Computed values

## La2SnO5 (space group Pbam), Ga substituting for Sn, 1 in 4
r2SCAN results
net spin magnetic moment per cell: 1 Bohr magnetons
maximum local spin moment: 0.243 Bohr magnetons

## LiCaUF8 (space group I-4), neutral He interstitial defect, 33 atoms per supercell
PBEsol results
net spin magnetic moment per cell: 3 Bohr magnetons
maximum local spin moment: 0.853 Bohr magnetons

## wurtzite MgSe (space group P63mc), Rh substituting for Mg, 1 in 24
AM05 results
net spin magnetic moment per cell: 3 Bohr magnetons
maximum local spin moment: 1.732 Bohr magnetons

## NaZnP (space group P63/mmc), Al substituting for Zn, 1 in 8
PBEsol results
remark: doubtful
net spin magnetic moment per cell: 0.408 Bohr magnetons
maximum local spin moment: 0.046 Bohr magnetons

## K2SO3 (space group P-3m1), Ra substituting for K (site 3 of 3), 1 in 12
HSE06 results
net spin magnetic moment per cell: 1 Bohr magnetons
maximum local spin moment: 0.089 Bohr magnetons

## hexagonal ZnTiO3, As atom occupying a Ti lattice site, substitution level 1/8
r2SCAN+D3(BJ)-ATM results
net spin magnetic moment per cell: 1 Bohr magnetons
maximum local spin moment: 0.175 Bohr magnetons

## CdAl2SnO6 (space group R3), neutral antisite Cd on the Al sublattice (site 1 of 2), 40 atoms per supercell
PBEsol results
net spin magnetic moment per cell: 1 Bohr magnetons
maximum local spin moment: 0.113 Bohr magnetons

## CaTa2O6 (space group C2/m), neutral Ta-site vacancy, 36 atoms per supercell
AM05 results
net spin magnetic moment per cell: 1 Bohr magnetons
maximum local spin moment: 0.481 Bohr magnetons

## ordered PbS0.625Se0.375 (space group P-1), Bi atom occupying a Se lattice site (site 1 of 2), substitution level 1/6
HSE06 results
remark: doubtful
net spin magnetic moment per cell: 0.000 Bohr magnetons
maximum local spin moment: 0.000 Bohr magnetons

## tiemannite (HgSe), W atom occupying a Hg lattice site, substitution level 1/16
r2SCAN+rVV10 results
remark: doubtful: the moment doesn't fit the electron count, so bands are partly filled on this k-mesh
net spin magnetic moment per cell: 1.407 Bohr magnetons
maximum local spin moment: 0.885 Bohr magnetons

## MgZn3Si2O8 (space group C2), neutral Zn-site vacancy (site 2 of 2), 28 atoms per supercell
r2SCAN results
net spin magnetic moment per cell: 2 Bohr magnetons
maximum local spin moment: 0.293 Bohr magnetons

## Bi2InS4Cl (space group C2/m), Si substituting for Bi, 1 in 6
r2SCAN+rVV10 results
net spin magnetic moment per cell: 1 Bohr magnetons
maximum local spin moment: 0.294 Bohr magnetons

## orthorhombic-II HfO2, Cd atom occupying a Hf lattice site, substitution level 1/8
LDA results
net spin magnetic moment per cell: 1.996 Bohr magnetons
maximum local spin moment: 0.299 Bohr magnetons

## Cd4Zn2S3Te3 (space group P3m1), In atom occupying a Cd lattice site (site 2 of 4), substitution level 1/12
HSE12 results
remark: doubtful
net spin magnetic moment per cell: 0.500 Bohr magnetons
maximum local spin moment: 0.170 Bohr magnetons

## BaSrSiO4 (space group P21/m), neutral Ba-site vacancy, 28 atoms per supercell
PBEsol results
net spin magnetic moment per cell: 2 Bohr magnetons
maximum local spin moment: 0.370 Bohr magnetons

## Ag2BiInS4 (space group Pmn21), Hg atom occupying an In lattice site, substitution level 1/4
AM05 results
remark: doubtful
net spin magnetic moment per cell: 0.002 Bohr magnetons
maximum local spin moment: 0.000 Bohr magnetons